Simulation summary

TPSS gives trigonal AlGaN2 (space group P3m1, No. 156) a calculated widest band gap in the vicinity of the Fermi level of 2.837 eV and a calculated energy separation between the highest filled and lowest empty states of 2.837 eV.